Simulation summary

Crystal; Symmetry; Case; Functional; Remark; Result; experimental value
cubic FeSi; Pm-3m; (1 1 0) surface plane, film 17.4 angstroms in thickness; MACE-MPA-0 (machine-learned potential); -; E_surf 1.73 J/m^2; -
orthorhombic K2SiAsP; Ima2; -; MACE-MPA-0+D3(BJ) (machine-learned potential); -; heat of formation -0.49 eV/atom; -
Fe5Co2; R-3m; -; MACE-MPA-0 (machine-learned potential); -; bulk modulus K 215 GPa; -
orthorhombic AgRbH2Br4; I222; (0 1 0) surface plane, film 12.1 angstroms in thickness; PBEsol; -; E_surf 0.06 J/m^2; -
monoclinic Pt3Ru5; C2/m; -; PBEsol; -; DOS near E_F (about ±0.4 eV) 1.121 states/eV per atom; -
monoclinic IrFe2; C2/m; (1 1 0) surface plane, film 5.3 angstroms in thickness; r²SCAN; -; E_surf 2.75 J/m^2; -
CdCl2-type NiO2; -; sheet, layer count 3; r²SCAN+D3(BJ); -; conduction band minimum below the vacuum level 7.07 eV; -
hexagonal Rh3Ta; P63/mmc; (0001) surface plane, film 13.3 angstroms in thickness; PET-OMat-S (machine-learned potential); -; E_surf 2.17 J/m^2; -
P; P-3m1; sheet, 2 layers; HSE06+D3(BJ); -; calculated VBM–CBM gap 1.91 eV; P (black phosphorus, orthorhombic): optical gap = 1.73 eV (monolayer, direct, approximate)
cubic WCr4V3; Im-3m; -; mBEEF; doubtful: it includes the strain energy of another functional's geometry; E_mix (ref. V3W5 and V3Cr5, both Im-3m) -7.407 meV/atom; -
hexagonal SnCa3; P63/m; neutral vacant Ca site, Ca-rich environment, 24 atoms per supercell; PBEsol; -; formation enthalpy 0.78 eV; -
monoclinic RuTaSi; P21/m; neutral vacant Ta site (next to 7 Ru and 5 Si), pure-element reservoirs, 36-atom supercell; r²SCAN+D3(BJ); -; formation enthalpy 3.45 eV; -
rhombohedral GaPt6Ba2As; R-3m; (11-20) surface plane, film 6.7 angstroms in thickness; r²SCAN+SOC; doubtful: the average over energy may be far from the value at the Fermi level itself, and can even change the other way; DOS near E_F (about ±0.2 eV) 0.554 states/eV per atom; -
monoclinic Al10IrNi3Co4Pt2; Cm; -; r²SCAN; -; net magnetization 0.29 μ_B/atom; -
Cu3Au-type Ni3Pt; -; As-for-Pt substitution, 1-in-8 replacement; r²SCAN; -; "DOS near E_F (about ±0.4 eV) 1.009 states/eV per atom; total magnetic moment per cell 21.49 μ_B; largest local magnetic moment (spin contribution) 0.884 μ_B"; -
orthorhombic Li2FrP; Pmmn; -; PET-MAD-S 1.6 (machine-learned potential); -; Debye temperature from elastic constants 181.8 K; -
tetragonal NbTi2Si2; P4/mbm; neutral antisite Nb on the Ti sublattice, 30-atom host supercell; r²SCAN; -; DOS near E_F (about ±0.4 eV) 0.440 states/eV per atom; -
monoclinic W5V4; C2/m; (0 1 0) surface plane, film 6.5 angstroms in thickness; HSE03; -; electron work function 4.95 eV; -
tetragonal SnCdRb2Te4; I-42m; (1 0 0) surface plane, film 13.1 angstroms in thickness; PBEsol; -; conduction band minimum below the vacuum level 4.21 eV; -
tetragonal Ni4Pt5Fe4; I4/m; (1 0 1) surface plane, film 6.9 angstroms in thickness; EAM (force field); -; E_surf 2.81 J/m^2; -
SbAs3N4O4; P1; -; PBEsol; -; "longitudinal sound velocity v_l (polycrystalline) 3.861 km/s; polycrystalline shear wave velocity 2.216 km/s; Debye temperature from elastic constants 289.2 K"; -
1T-TaS2; P-3m1; Ge substituting for Ta, 1 in 9; HSE06+D3(BJ); -; DOS near E_F (about ±0.4 eV) 0.293 states/eV per atom; -
trigonal ordered Sr0.25Ca0.75Cu; P3m1; Mg-for-Ca substitution (site 3 of 3), 1-in-12 replacement; SevenNet-l3i5 (machine-learned potential); -; substitution energy 0.68 eV; -
VMo6; R-3m; (10-11) surface, 3.7 Å film; HSE06; -; DOS near E_F (about ±0.2 eV) 0.708 states/eV per atom; -